First-principles data

| compound | symmetry | case | theory | remark | result |
|---|---|---|---|---|---|
| InGa5Bi6 | P3m1 | - | PBEsol+D3(BJ) | doubtful: it includes the strain energy of another functional's geometry | heat of formation 0.1 eV/atom |
| Mg3HgS4 | P-43m | - | vdW-DF-cx | - | volume per atom 24 Å3/atom |
| orthorhombic NbWAl | Imma, no. 74 | - | PBEsol+DMFT | - | maximum dynamically screened moment of a d shell in the paramagnetic state 0.110 Bohr magnetons; max. d-shell μ_inst 1.743 Bohr magnetons; quasi-particle mass in units of the bare band mass 1.074 |
| SrLaAgSe3 | C2/m | - | PET-OMAD-S (machine-learned potential) | - | bulk modulus K 40 GPa |
| rhombohedral InGaPAs | R3m, no. 160 | - | CHGNet 0.3.0 (machine-learned potential) | - | volume per atom 25 Å3/atom |
| tetragonal ScPtZn | I4mm, no. 107 | - | PET-OMat-S (machine-learned potential) | - | bulk modulus K 116 GPa |
| tetragonal FeZn3Te4 | P-42m, no. 111 | - | HSE06 hybrid DFT | - | magnetic moment per atom 0.0 μ_B/atom |
| rhombohedral PtSe | R3m, no. 160 | - | HSE06 hybrid DFT | doubtful | density of electronic states g(E) within roughly 0.2 eV on either side of the Fermi level 0.349 states/eV per atom |
| AlGaN2 | Cm | - | HSE06 hybrid DFT | doubtful: it includes the strain energy of another functional's geometry | mixing energy relative to AlN and GaN in the P63mc structure 5.378 meV/atom |
| SrCaAg2Ga2 | P-3m1 | - | optPBE-vdW | - | volume per atom 25 Å3/atom |
| tetragonal Y2SeOF2 | P4mm, no. 99 | - | SevenNet-0 (machine-learned potential) | - | volume per atom 16 Å3/atom |
| rhombohedral CdTl4P4S | R3m, no. 160 | - | SevenNet-l3i5 (machine-learned potential) | without LO-TO splitting | highest-frequency Γ mode without LO–TO splitting 305 cm^-1 |
| orthorhombic iron monoaluminide | Cmcm, no. 63 | - | DFT-LDA | - | magnetic moment per atom 0.6 μ_B/atom |
| trigonal SrOsRuO6 | P312, no. 149 | - | MACE-MPA-0 (machine-learned potential) | - | volume per atom 15 Å3/atom |
| hexagonal RbAgTe | P63/mmc, no. 194 | - | GAM | - | bulk modulus K 19 GPa |
| rhombohedral Mg2Zn3Se4Te | R3m, no. 160 | - | r2SCAN meta-GGA | - | volume per atom 25 Å3/atom |
| monoclinic Hf2GeS4Se2 | Cm, no. 8 | ε_[010] = -0.5%, uniaxial | vdW-DF | - | E(ε) − E(0) 0.214 meV/atom; tension-positive uniaxial stress -0.546 GPa |
| monoclinic Ge2BiSbSe5 | Cm, no. 8 | ε_[100] = -0.5%, uniaxial | r2SCAN meta-GGA | - | a-axis lattice constant 12.79 Å; unit cell dimension b 5.751 Å; unit-cell parameter c 9.067 Å; calculated density 5.845 g cm⁻³; ⟨dNN⟩ 2.612 Å; minimum first-shell distance around Se 2.496 Å |
| trigonal Ca2Li3 | P-3m1, no. 164 | - | WC | - | density of electronic states g(E) within roughly 0.2 eV on either side of the Fermi level 0.843 states/eV per atom; elastic stiffness c11 15.85 GPa; elastic stiffness c12 17.72 GPa; elastic stiffness c13 15.34 GPa; elastic stiffness c33 23.57 GPa; elastic stiffness c44 12.80 GPa |
| trigonal NaLiMgS2 | P3m1, no. 156 | - | r²SCAN+D3(BJ) | - | me* 0.30 m_e |
| Ge2Sn5Si | Cmm2 | -3% biaxial strain in the (001) plane | SevenNet-0 (machine-learned potential) | - | volume per atom 32 Å3/atom |
| trigonal ZrVNbN3 | P3m1, no. 156 | - | HSE06 hybrid DFT | - | calculated energy band gap 0.0 eV |
| monoclinic HfZrS4 | P2/m, no. 10 | - | rVV10 | - | volume per atom 23 Å3/atom |
| trigonal Be4Zn4S7Se | P3m1, no. 156 | - | r2SCAN meta-GGA | without LO-TO splitting | highest-frequency Γ mode without LO–TO splitting 621 cm^-1 |